Computed values

| Compound | Case | Functional | Remark | Reaction enthalpy at 298 K [eV] |
|---|---|---|---|---|
| reaction Ti(N(CH3)2)4(g) + SiH4(g) → TiSi(s) + 4 CH3NCH2(g) + 4 H2(g) | - | CCSD(T) with measured sublimation enthalpies and rev-vdW-DF2's formation energy of the solid | - | 4.13 |
| reaction 2 Co(tmeda)Cl2(g) + SiCl4(g) + 4 H2(g) → Co2Si(s) + 2 tmeda(g) + 8 HCl(g) | tmeda: tetramethylethylenediamine | ωB97M(2) with measured sublimation enthalpies and rev-vdW-DF2's formation energy of the solid | the same calculation in ωB97M-V missed its lab check | 4.70 |
| the reaction CoH(PF3)4(g) + 2 SiH3N(CH3)2(g) → CoSi2(s) + 4 PF3(g) + 2 CH3NCH2(g) + 9/2 H2(g) | - | ωB97M(2) with measured sublimation enthalpies and rev-vdW-DF2's formation energy of the solid | the same calculation in ωB97M-V missed its lab check | 5.12 |
| reaction RuH2(PF3)4(g) + AlH3(N(CH3)3)(g) → RuAl(s) + N(CH3)3(g) + 4 PF3(g) + 5/2 H2(g) | - | ωB97M-V with measured sublimation enthalpies and rev-vdW-DF2's formation energy of the solid | this method missed its lab check | 0.83 |
| reaction WCl5(g) + 5/2 H2(g) → W(s) + 5 HCl(g) | - | ωB97M-V with measured sublimation enthalpies | this method missed its lab check | -0.28 |
| overall reaction MoF6 (g) + 2SiCl4 (g) + 7H2 (g) → MoSi2 (s) + 8HCl (g) + 6HF (g) | - | CCSD(T) with measured sublimation enthalpies and rev-vdW-DF2's formation energy of the solid | - | 3.23 |
| reaction Ir(hfac)(CO)2(g) + 1/2 BH3(g) → Ir(s) + 1/2 BH2OC(CF3)(CHC(CF3)(O))(g) + 1/2 Hhfac(g) + 2 CO(g) | Hhfac: hexafluoroacetylacetone (enol), hfac: hexafluoroacetylacetonate | ωB97M-V with measured sublimation enthalpies | this method missed its lab check | -0.31 |
| reaction MoOCl4(g) + 4/7 (CH3)2NNH2(g) → Mo(s) + 4/7 HCN(g) + 4/7 CO(g) + 2/7 N2(g) + 3/14 O2(g) + 4 HCl(g) | - | ωB97M(2) with measured sublimation enthalpies | the same calculation in ωB97M-V missed its lab check | 1.79 |
| the reaction Rh(C2H4)2(acac)(g) + 47/4 O2(g) → Rh(s) + 9 CO2(g) + 15/2 H2O(g) | acac: acetylacetonate | ωB97M(2) with measured sublimation enthalpies | the same calculation in ωB97M-V missed its lab check | -51.75 |
| reaction TiCpCl3(g) + 7/2 SiH3CH3(g) → TiSi2(s) + 17/6 CH3CCH(g) + 3/2 SiCl2(g) + 22/3 H2(g) | - | CCSD(T) with measured sublimation enthalpies and rev-vdW-DF2's formation energy of the solid | - | 8.46 |
| reaction 5 Ti(N(CH3)2)4(g) + 3 SiH3CH3(g) -> Ti5Si3(s) + 20 CH3NCH2(g) + 13 H2(g) + 3 CH4(g), per formula unit of Ti5Si3 | - | ωB97M-V with measured sublimation enthalpies and rev-vdW-DF2's formation energy of the solid | this method missed its lab check | 19.48 |
| reaction Ni(acac)2(g) + SiH4(g) → NiSi(s) + 2 Hacac(g) + H2(g) | Hacac: acetylacetone (enol), acac: acetylacetonate | ωB97M-V with measured sublimation enthalpies and rev-vdW-DF2's formation energy of the solid | this method missed its lab check | -1.80 |